Simulation summary

At the DFT (r2SCAN) level, an O atom (bonded to 1 In, 2 Ga and 1 Zn; 3.20 Å from the defect) at interstitial H (charge -1; as a hydroxyl; nearest metals Ga at 2.5 Å, Ga at 2.6 Å, In at 2.8 Å, Ga at 2.8 Å and Ga at 3.6 Å) in amorphous multicomponent oxide with In, Ga and Zn cations in a mole ratio of 1:4:1 (remark: not checked against measurements; a learned potential made the glass; metals trap two of the electrons, and in HSE06 such forms are almost never as stable as charge +1; without the cell's charged background, about 0.2 eV higher per unit of positive charge; with the core hole its sign may differ) shows an initial-state O 1s binding-energy shift (relative to its element's mean in the defect-free film) of -0.04 eV and an initial-state O 1s binding-energy shift (relative to the same atom without the defect) of -0.61 eV.